At the SG4 level, Cs2SrSn2Se4 in C2/m, No. 12 shows an atomic volume of 34.0 Å³ per atom.
At the DFT (PBEsol) level, a (110) slab of Ag3TeSe4 in Pmn2_1, No. 31 (t_film = 11.0 Å) shows a specific surface energy of 0.12 J m⁻².